Computed values

According to GGA-PBEsol, ordered Zr0.5Ti1.5C [No. 6] has an electronic density of states near the Fermi level (within about 0.2 eV) of 0.575 states/eV per atom, a direction-averaged ωp of 3.219 eV and an orientationally averaged ρλ figure of merit of 15.05 10⁻¹⁶ Ω m². At the optB86b-vdW+U level, MnRb2I4 [No. 139] (-0.75% equibiaxial strain in (001)) shows a largest single-site spin moment (m_max) of 4.583 Bohr magnetons.